Calculated properties

formula	space group	case	functional	remark	result
cubic BAs	F-43m	As on B's site next to As on B's site, charge 0, atom: As with 5 As at 2.36 to 2.64 Å, part of the defect	r2SCAN ΔSCF	such values missed their lab check; one k-point can split like atoms by about 0.3 eV	E_B(As 3d) − E_B(As 3d, perfect crystal) -0.45 eV; initial-state contribution to the As 3d core-level shift relative to the perfect crystal 0.16 eV; final-state term of the As 3d CLS (referenced to the defect-free bulk) -0.61 eV
Al2O3 on the As-terminated (001) face of GaAs	-	As atom (bonded to 2 Ga at 2.52 to 2.57 Å and 1 As at 2.53 Å; 0.0 Å from the defect's centre; 0.7 Å into the GaAs from the interface) at an As dangling bond (backed by two Ga and one As) (charge -1; 0.7 Å into the GaAs from the interface) in a stack	PBEsol ΔSCF on HSE06 geometries	atoms' shifts narrowly missed their lab check; one small model of the interface	As 3d BE shift vs. the same atom without the defect -0.87 eV; initial-state As 3d binding energy shift relative to the same atom in the defect-free structure -0.69 eV; final-state relaxation contribution to the As 3d BE shift vs. the same atom with no defect -0.18 eV
CuAu-I ordered InGaAs2	P-4m2	Sn on In's site next to a vacancy of As, In and Ga in alternate (001) planes (the real alloy is mostly random), charge 0, atom: As with 2 Ga at 2.49 to 2.50 Å, 1 In at 2.65 Å and 1 Sn at 2.73 Å, 2.7 Å from the defect	HSE06 ΔSCF on r2SCAN geometries	such values missed their lab check; one k-point can split like atoms by about 0.3 eV	E_B(As 3d) − E_B(As 3d, perfect crystal) 0.06 eV
zinc-blende GaAs	F-43m	S on As's site next to Sn on Ga's site, charge 0, atom: As with 3 Ga at 2.42 to 2.44 Å and 1 Sn at 2.68 Å, 2.7 Å from the defect	HSE06 ΔSCF on r2SCAN geometries	such values missed their lab check; one k-point can split like atoms by about 0.3 eV	E_B(As 3d) − E_B(As 3d, perfect crystal) -0.23 eV
GaAs(110)–HfO2 interface structure	-	As atom (bonded to 3 Ga at 2.42 to 2.46 Å; 0.0 Å from the defect's centre; 0.7 Å into the GaAs from the interface) at an As dangling bond (backed by three Ga) (charge -1; 0.7 Å into the GaAs from the interface) in a stack	PBEsol ΔSCF on HSE06 geometries	atoms' shifts narrowly missed their lab check; one small model of the interface	As 3d CLS vs. the mean BE in the defect-free GaAs interior -0.67 eV; As 3d binding energy shift due to initial-state effects, relative to the line averaged over the GaAs interior before the defect is introduced -0.71 eV; core-hole relaxation part of the As 3d chemical shift with respect to the mean line inside the defect-free GaAs 0.04 eV